hexagonal AlInO₃ (P6₃/mmc, No. 194), Mg_Al defect, 1 in every 6 substituted / r²SCAN+D3(BJ) / net μ_spin per cell: 1 μB / highest spin moment of any atom: 0.140 μB
tetragonal CuZrSiAs (P4/nmm, No. 129), (100) slab, 9.1 Å thick film / PBE / DOS near EF (about ±0.2 eV): 0.401 states/eV per atom
dhcp Co, (0001) slab, 13.9 Å thick film / EAM (force field) / surface energy: 2.31 J/m^2 [measured: Co (Fm-3m): mean surface energy = 1.95 J/m² (solid at melting point)]
zinc-blende CdSe, (110) slab, 8.7 Å thick film / HSE06 / EA: 4.08 eV [measured: CdSe (P63mc): electron affinity = 4.95 eV (approximate value)]
tetragonal HfCdAs₂O₈ (I-4m2, No. 119), (100) slab, 10.3 Å thick film / PBEsol / ⟨dNN⟩: 1.792 Å / separation of the film's two opposite outermost atomic planes: 9.494 Å / minimum nearest-neighbour distance: 1.671 Å
monoclinic VHf₂Se₆ (C2/m, No. 12) / PBE+D3(BJ) / average layer spacing d_avg: 5.996 Å
hexagonal diamond Si (P63/mmc), (10-10) surface, 6.6 Å film, hydrogen-capped / revTPSS / EA: 3.70 eV
trigonal Zn₂BeS₃ (P3m1, No. 156), (11-20) slab, 3.7 Å thick film / LDA (remark: doubtful: it includes the strain energy of another functional's geometry) / surface energy: 0.51 J/m^2